{"formula": "AgBiO3", "sg": "Pnn2", "xc": "r²SCAN", "total magnetic moment per atom [μB per atom]": 0.0}
{"formula": "Nb3TlO8", "sg": "Cmcm, no. 63", "xc": "r²SCAN", "mean surface energy of the equilibrium morphology [J/m^2]": 0.33, "percentage of total facet area from the dominant form in the equilibrium morphology [%]": 66, "equilibrium crystal shape (ECS) flatness": 4.52, "elongation ratio of the Wulff shape": 1.01, "sphericity Ψ of the equilibrium particle shape": 0.65, "E_f of a 5 nm nanoparticle [eV/atom]": -2.607}
{"formula": "AlCuLa2O6", "sg": "P2_1/c, no. 14", "case": "(1 2 1) surface", "xc": "r²SCAN", "E_vac − E_F [eV]": 5.9}
{"formula": "NaNi2GaO6", "sg": "Pmm2", "xc": "r2SCAN+U+rVV10", "formation enthalpy [eV/atom]": -1.3}
{"formula": "ReNb7Ta7IrO40", "sg": "P1, no. 1", "xc": "r2SCANh", "calculated VBM–CBM gap [eV]": 2.1}
{"formula": "HgAg2SiTe4", "sg": "P-42m, no. 111", "xc": "r2SCAN+rVV10", "total magnetic moment per atom [μB per atom]": 0.0}
{"formula": "monoclinic Ta6S", "case": "(0 0 1) surface", "xc": "r²SCAN", "specific surface energy [J/m^2]": 1.9}
{"formula": "BaGe(BO3)2", "sg": "R-3", "xc": "HSE06", "calculated smallest valence-to-conduction band separation at the same k-point [eV]": 6.41}
{"formula": "WTa35N18", "sg": "Cm, no. 8", "case": "(0 1 0) surface", "xc": "PBEsol", "specific surface energy [J/m^2]": 3.2}
{"formula": "PtTlBi", "sg": "F-43m", "xc": "r2SCAN+rVV10", "density [g/cm^3]": 13.56, "cohesive energy per atom [eV/atom]": 3.80, "density of states at the Fermi energy [per eV per atom]": 0.412}
{"formula": "La2GaAl3", "sg": "Fmmm", "case": "(111) surface", "xc": "RPBE", "DFT (RPBE) adsorption energy for N* [eV]": -1.27}
{"formula": "Nb6O", "sg": "P4_2/mnm, no. 136", "case": "(1 1 0) surface", "xc": "r²SCAN", "E_vac − E_F [eV]": 3.5}
{"formula": "PbCu3TaHf3", "sg": "I4/mmm, no. 139", "xc": "r²SCAN", "density [g/cm^3]": 12.35, "formation energy with respect to competing phases [meV per atom]": 145, "cohesive energy per atom [eV/atom]": 5.21, "density of states at the Fermi energy [per eV per atom]": 0.52}
{"formula": "RbAlTiO4", "sg": "Pna21", "case": "interstitial H", "xc": "derived from HSE06, and from the study of a defect (r2SCAN, against HSE06's band edges)", "H⁺ formation energy at the hydrogen donor level [eV]": 2.16}
{"formula": "scandium chromate (Sc2Cr3O12)", "sg": "R-3, no. 148", "case": "(01-12) surface", "xc": "r2SCAN+rVV10", "semilocal ionization energy [eV]": 8.51, "semilocal EA [eV]": 5.84}
{"formula": "Na6SrBr8", "sg": "Fm-3m", "xc": "HSE06", "calculated VBM–CBM gap [eV]": 5.5}
{"formula": "lithium metaaluminate (LiAlO2)", "sg": "I-42d, no. 122", "case": "gap: G0W0", "xc": "the Bethe-Salpeter equation (on r2SCAN's bands)", "BSE binding energy of the lowest singlet exciton [eV]": 0.856, "energy of the first bright exciton relative to the lowest singlet exciton [meV]": 0.000, "splitting between the lowest singlet and the first non-dark singlet [meV]": 0.000, "total oscillator strength of the lowest bright exciton [per nm³]": 4.11, "lowest bright exciton oscillator strength for optimally polarised light [per nm³]": 12.3, "exciton singlet–triplet splitting [meV]": 281.0}
{"formula": "Ga5V4O16(AsO4)·H2O", "sg": "P1, no. 1", "xc": "r²SCAN", "rigidity modulus [GPa]": 13, "E-modulus [GPa]": 29}
{"formula": "rock-salt TiN", "sg": "Fm-3m", "case": "interstitial H", "xc": "r²SCAN", "single-atom hydrogen binding energy in the host [eV]": -2.44, "relaxation volume of one H interstitial [Å^3]": 2.8, "change in the cell's net magnetic moment due to a single hydrogen interstitial [Bohr magnetons]": 0.00}
{"formula": "TaAl2LiO6", "sg": "R3, no. 146", "xc": "r²SCAN", "formation enthalpy [eV/atom]": -3.1}
{"formula": "Mg3Cu3Ga8", "sg": "Immm", "xc": "r²SCAN", "mean atomic volume [Å3/atom]": 16}
{"formula": "TaPd4PtAu4", "sg": "Cmmm", "xc": "r²SCAN", "total magnetic moment per atom [μB per atom]": 0.0}
{"formula": "SnNa2S3", "sg": "C2/m, no. 12", "xc": "HSE06", "calculated VBM–CBM gap [eV]": 2.6}
{"formula": "AlNb4", "sg": "Fmmm, no. 69", "xc": "r²SCAN", "mean atomic volume [Å3/atom]": 18}